At the r2SCAN+rVV10 level, CaC2-type BaO$_{2}$ shows a calculated band gap of 2.63 eV. According to an optimally tuned hybrid, C$_{2}$H$_{2}$N$_{6}$ in P2$_{1}$/c has a calculated band gap of 6.00 eV.